Computed values

When SnHf2SiO8 in P-1 is calculated with PBEsol, the enthalpy of mixing ΔH_mix from the P21/c end members HfSiO4 and HfSnO4 is 23.64 meV/atom and the hole effective mass mh* harmonically averaged over directions is 1.993 m_e.